Computed values

[ωB97M-V//r2SCAN+rVV10] Si(100)-(2×1), with one OH and one H on each dimer, and every OH on the same side of the row, etch step (*Si)2(*SiH)Si(OH) + HCl(g) → (*Si)2SiCl(OH) + *SiH2 (HCl breaking the Si-Si dimer bond), 1.18 nm² cell (remark: not checked against measurements): reactant adsorption energy before reaction (negative means binding) = -0.44 eV, reaction energy from the separated reactants to the product = -1.08 eV, reaction energy from the separated reactants to the product, at the best site found = -1.17 eV
[r2SCAN+rVV10] unpassivated, adsorbate-free Si(001) surface, 2×1, reaction Ge2H6(g) → Ge2H5* + H* (dissociative adsorption) at the two atoms of one dimer (bare Ge and bare Ge), lateral cell area of 2.36 nm² (remark: not checked against measurements): reactant adsorption energy (negative if bound) = -0.71 eV, reaction energy relative to the separated reactants = -2.14 eV
[HSE06-D3(BJ)//r2SCAN+rVV10] α-cristobalite SiO2(101) surface with a single-silanol density of 4.9 nm⁻², reaction O-H* + MgCp2 → O-Mg(C5H5)* + CpH (first ligand exchange), lateral cell area of 1.63 nm² (remark: not checked against measurements): reactant adsorption energy (negative if bound) = -0.92 eV, reaction energy from separated reactants to separated products = -0.42 eV, E(separated products, best site found) − E(separated reactants) = -0.87 eV, reaction energy from separated reactants to adsorbed products, before desorption = -1.06 eV, E_des (product) = 0.64 eV
[HSE06-D3(BJ)//r2SCAN+rVV10] H-precovered 4H-SiC(0001) surface with bilayer steps, bare only where the reaction needs open sites, reaction Al(CH3)3(g) → Al(CH3)2* + CH3* (dissociative adsorption; Al(CH3)2 goes to the C atom and CH3 to the Si atom) at an atom of a step's edge and the lower terrace's nearest (bare C and bare Si), lateral cell area of 2.62 nm² (remark: not checked against measurements): reactant adsorption energy (negative if bound) = -0.57 eV, reaction energy relative to the separated reactants = -4.16 eV
[ωB97M-V//r2SCAN+rVV10 with a CCSD(T) cluster correction] β-Si3N4(0001) with 6.0 NH2 and 6.0 NH per nm², etch step (*N)2(*NH)Si(NH2) + HF(g) → (*N)2SiF(NH2)···*NH2 (HF adding across the Si-N back bond (to *NH), with a neighbouring group of the surface as the proton's relay), 1.50 nm² cell (remark: not checked against measurements): reactant adsorption energy before reaction (negative means binding) = -0.64 eV, reaction energy from the separated reactants to the product = 0.41 eV